Computed values

cubic ZnIn6As4Se4(1 1 0) (space group F-43m, #216)
functional: r2SCAN+rVV10
E_surf: 0.7 J/m^2

trigonal Ti2SnO6(10-10) (space group P321, #150)
functional: DFT-r2SCAN
E_surf: 1.3 J/m^2

Sn(TeO3)2 (space group P21/c), (10-2) surface
functional: r2SCAN+rVV10
E_surf: 0.8 J/m^2

tetragonal Mg3Rh4Al(1 0 3) (space group I4_1/amd, #141)
functional: DFT-r2SCAN
E_surf: 2.0 J/m^2

tetragonal Cu3GaS4(1 1 2) (space group I-42m, #121)
functional: DFT-r2SCAN
E_surf: 0.6 J/m^2

Sc6Mg2Zn (space group I4/mmm), (001) surface
functional: DFT (LDA)
E_surf: 1.0 J/m^2

trigonal Ni2BeSi2(01-12) (space group P-3m1, #164), ISPIN = 1
functional: DFT-r2SCAN
E_surf: 1.9 J/m^2

TaMo3 (space group Fm-3m), (110) surface
functional: DFT-r2SCAN
E_surf: 3.0 J/m^2

orthorhombic Si2ON2(0 1 0) (space group Aea2, #41)
functional: DFT-r2SCAN
E_surf: 2.9 J/m^2

trigonal Li3BO(0001) (space group P-3m1, #164)
functional: DFT-r2SCAN
E_surf: 0.2 J/m^2

trigonal Mo2AlSi3(2-1-12) (space group P3_112, #151)
functional: DFT-r2SCAN
E_surf: 2.2 J/m^2

tetragonal Sr4AgHgSnSb(1 0 2) (space group P4/mmm, #123)
functional: DFT-r2SCAN
E_surf: 0.6 J/m^2